{"compound": "tetragonal (P42/nmc) phase of HfO2 doped with Ca on 6.25% of cation sites, with 3.12% of the O sites vacant for charge compensation", "system": "polar-phase (111) in-plane lattice, ε∥ = 0%, this phase in its lowest-energy epitaxial orientation, single quasirandom Hf30Ca2O62 supercell", "method": "r2SCAN", "remark": "the same calculation in r2SCAN+rVV10 missed its lab check; the tetragonal cell is distorted, and is tetragonal only on average", "energy relative to the polar orthorhombic Pca2_1 film [meV per formula unit]": -8.7}
{"compound": "vacancy-compensated Er-doped Hf0.5Zr0.5O2 in the antipolar Pbca structure, 6.25% Er on cation sites, 1.56% V_O on O sites", "system": "polar-phase (001) in-plane lattice, ε∥ = 0%, this phase in its lowest-energy epitaxial orientation, single quasirandom Hf15Zr15Er2O63 supercell", "method": "PBEsol", "remark": "not checked against measurements", "energy relative to the polar orthorhombic Pca2_1 film [meV per formula unit]": -8.8}
{"compound": "tetragonal (P42/nmc) ZrO2 with Ga on 6.25% of the cation sites and compensating vacancies on 1.56% of the O sites", "system": "clamped to the polar phase's (111) plane at +1% biaxial strain, in its own lowest orientation, one quasi-random Zr30Ga2O63 cell", "method": "LDA", "remark": "the same calculation in r2SCAN+rVV10 missed its lab check", "energy relative to the polar orthorhombic Pca2_1 film [meV per formula unit]": -10.1}
{"compound": "antipolar o-Hf0.5Zr0.5O2 (Pbca) with 3.12% anion-site N doping compensated by V_O on 1.56% of O sites", "system": "polar-phase (001) in-plane lattice, ε∥ = -2%, this phase in its lowest-energy epitaxial orientation, single quasirandom Hf16Zr16O61N2 supercell", "method": "r2SCAN", "remark": "not checked against measurements", "energy relative to the polar orthorhombic Pca2_1 film [meV per formula unit]": -41.1}
{"compound": "(Al, Nb):HfO2, antipolar orthorhombic Pbca, Al/(all cations) = 6.25%, Nb/(all cations) = 6.25%", "system": "polar-phase (001) in-plane lattice, ε∥ = 0%, this phase in its lowest-energy epitaxial orientation, single quasirandom Hf28Al2Nb2O64 supercell", "method": "PBEsol", "remark": "not checked against measurements", "energy relative to the polar orthorhombic Pca2_1 film [meV per formula unit]": 7.8}
{"compound": "HfO2, orthorhombic Pbca, antipolar, V_O site fraction 1.56%, uncompensated", "system": "lattice-matched to the (001) plane of the polar phase at 0% biaxial strain, in its own lowest-energy orientation, Hf32O63 supercell", "method": "r2SCAN+rVV10", "remark": "not checked against measurements", "energy relative to the polar orthorhombic Pca2_1 film [meV per formula unit]": -19.4}
{"compound": "polar orthorhombic (Pca21) HfO2 with Sc on 6.25% of the cation sites and compensating vacancies on 1.56% of the O sites", "system": "polar-phase (111) in-plane lattice, ε∥ = 0%, this phase in its lowest-energy epitaxial orientation, single quasirandom Hf30Sc2O63 supercell", "method": "r2SCAN", "remark": "not checked against measurements", "energy relative to the polar orthorhombic Pca2_1 film [meV per formula unit]": -0.1}
{"compound": "polar o-HfO2 co-doped on the cation sublattice with Y (6.25%) and Nb (6.25%)", "system": "polar-phase (001) in-plane lattice, ε∥ = -2%, this phase in its lowest-energy epitaxial orientation, single quasirandom Hf28Y2Nb2O64 supercell", "method": "HSE06 on r2SCAN+rVV10 geometries", "remark": "not checked against measurements", "energy relative to the polar orthorhombic Pca2_1 film [meV per formula unit]": -32.0}
{"compound": "tetragonal (P42/nmc) phase of HfO2 doped with Y on 12.5% of cation sites, with 3.12% of the O sites vacant for charge compensation", "system": "polar-phase (001) in-plane lattice, ε∥ = 0%, this phase in its lowest-energy epitaxial orientation, single quasirandom Hf28Y4O62 supercell", "method": "LDA", "remark": "the same calculation in r2SCAN+rVV10 missed its lab check; the tetragonal cell is distorted, and is tetragonal only on average", "energy relative to the polar orthorhombic Pca2_1 film [meV per formula unit]": -0.9}
{"compound": "HfO2 in the tetragonal P42/nmc phase with 12.5% cerium substitution on the cation sublattice", "system": "polar-phase (001) in-plane lattice, ε∥ = 0%, this phase in its lowest-energy epitaxial orientation, single quasirandom Hf28Ce4O64 supercell", "method": "PBEsol", "remark": "the same calculation in r2SCAN+rVV10 missed its lab check; the tetragonal cell is distorted, and is tetragonal only on average", "energy relative to the polar orthorhombic Pca2_1 film [meV per formula unit]": 47.0}
{"compound": "polar orthorhombic (Pca21) ZrO2 with La on 6.25% of the cation sites and compensating vacancies on 1.56% of the O sites", "system": "polar-phase (001) in-plane lattice, ε∥ = +3%, this phase in its lowest-energy epitaxial orientation, single quasirandom Zr30La2O63 supercell", "method": "HSE06 on r2SCAN+rVV10 geometries", "remark": "not checked against measurements", "energy relative to the polar orthorhombic Pca2_1 film [meV per formula unit]": -24.0}
{"compound": "tetragonal (P42/nmc) phase of HfO2 doped with Al on 12.5% of cation sites, with 3.12% of the O sites vacant for charge compensation", "system": "polar-phase (111) in-plane lattice, ε∥ = -2%, this phase in its lowest-energy epitaxial orientation, single quasirandom Hf28Al4O62 supercell", "method": "HSE06 on r2SCAN+rVV10 geometries", "remark": "the same calculation in r2SCAN+rVV10 missed its lab check; a more distorted form of the stress-free polar phase is lower; the tetragonal cell is distorted, and is tetragonal only on average", "energy relative to the polar orthorhombic Pca2_1 film [meV per formula unit]": -84.1}
{"compound": "polar orthorhombic (Pca21) Hf0.5Zr0.5O2 with Ba on 3.12% of the cation sites and compensating vacancies on 1.56% of the O sites", "system": "polar-phase (111) in-plane lattice, ε∥ = +2%, this phase in its lowest-energy epitaxial orientation, single quasirandom Zr16Hf15BaO63 supercell", "method": "r2SCAN+rVV10", "remark": "not checked against measurements", "energy relative to the polar orthorhombic Pca2_1 film [meV per formula unit]": 0.0}
{"compound": "monoclinic P21/c HfO2 co-doped with Y (6.25%) and Ta (6.25%) on the cation sublattice", "system": "polar-phase (001) in-plane lattice, ε∥ = 0%, this phase in its lowest-energy epitaxial orientation, single quasirandom Hf28Y2Ta2O64 supercell", "method": "LDA", "remark": "not checked against measurements", "energy relative to the polar orthorhombic Pca2_1 film [meV per formula unit]": -37.6}
{"compound": "(Al, Ta):HfO2, antipolar orthorhombic Pbca, Al/(all cations) = 6.25%, Ta/(all cations) = 6.25%", "system": "polar-phase (001) in-plane lattice, ε∥ = 0%, this phase in its lowest-energy epitaxial orientation, single quasirandom Hf28Al2Ta2O64 supercell", "method": "LDA", "remark": "not checked against measurements", "energy relative to the polar orthorhombic Pca2_1 film [meV per formula unit]": 2.2}
{"compound": "vacancy-compensated Sr-doped HfO2 in the antipolar Pbca structure, 6.25% Sr on cation sites, 3.12% V_O on O sites", "system": "polar-phase (001) in-plane lattice, ε∥ = 0%, this phase in its lowest-energy epitaxial orientation, single quasirandom Hf30Sr2O62 supercell", "method": "r2SCAN+rVV10", "remark": "not checked against measurements", "energy relative to the polar orthorhombic Pca2_1 film [meV per formula unit]": -28.6}